Within r2SCAN, the (100) surface of TiVCu [P4/nmm] is found to have a γ_surf of 2.20 J m⁻².
Within r²SCAN+rVV10, the YIrCu(211) surface [Imma] is found to have a γ_surf of 1.91 J m⁻².
the Cu3O2(11-20) surface [R-3m] was studied in r2SCAN, where its γ_surf equals 0.33 J m⁻².
Within r2SCAN, the ordered Ta3W1.5Mo0.5(10-2) surface [P2_1/m] is found to have a γ_surf of 2.91 J m⁻².
Within r2SCAN, the Sr2InGe3(001) surface [Pnma] is found to have a γ_surf of 0.67 J m⁻².
Within r2SCAN, the PdZr15O32(-113) surface [P1] (remark: may be polar) is found to have a γ_surf of 1.25 J m⁻².
Within r2SCAN, the (10-1) surface of Hf4ON [P21/c] is found to have a γ_surf of 2.19 J m⁻².
the ScZr2Sn(001) surface [Cmcm] was studied in r2SCAN, where its γ_surf equals 1.44 J m⁻².
Within r2SCAN, the Ce2InO2(105) surface [I4/mmm] is found to have a γ_surf of 0.85 J m⁻².
Within r²SCAN+rVV10, the Ta2Cr3Si(20-23) surface [P6_3/mmc] (NSP calculation) is found to have a γ_surf of 3.85 J m⁻².
Within r2SCAN, the Pb8In15SbO40(22-1) surface [Cm] is found to have a γ_surf of 0.69 J m⁻².
Within r2SCAN, the Ti4AlC3(0001) surface [P6_3/mmc] is found to have a γ_surf of 2.13 J m⁻².